LDA gives W4S3Se5 (Pm) (+1.6% biaxial strain in the (001) plane) a theoretical smallest direct gap of 1.229 eV.

PBEsol gives Ti4TaGe5 (P4/mmm) a density of states within about 0.2 eV of the Fermi level of 0.661 states/eV per atom.